Simulation summary

BaAg2Al (space group R-3m); hybrid DFT (HSE06); calculated bandgap energy: 0.00 eV